We ran DFT-PBEsol on SrPbSn2O6 (#146) (uniaxial [0001] strain of +1.6%) and found that its strain energy per atom is 0.814 meV atom⁻¹ and its uniaxial stress (tension positive) is 1.071 GPa.